We ran HSE06 on the Oᵢ–Pt_Si pair in Si (charge -1, spin 1/2, about Cs symmetry, nucleus: Si with 4 Si at 2.33 to 2.37 Å, 3.99 Å from the atom with the most spin, mean of 2 alike) (remark: sensitive to the k-mesh; rough, as it's sensitive to the k-mesh; the isotropic part lacks core polarization) and found that its ²⁹Si principal hyperfine coupling constant (smallest in magnitude) is -13.8 MHz, its middle principal silicon-29 HFC value by magnitude is -13.9 MHz and its ²⁹Si A-tensor eigenvalue of greatest magnitude is -22.5 MHz.